First-principles data

| Compound | Symmetry | Method | Remark | Formation energy E$_{f}$ at the RPA level [eV/atom] |
|---|---|---|---|---|
| orthorhombic ScInN$_{2}$ | Pna2$_{1}$, No. 33 | the RPA on formation and cohesion (on r2SCAN's orbitals) | from fcc In | -0.89 |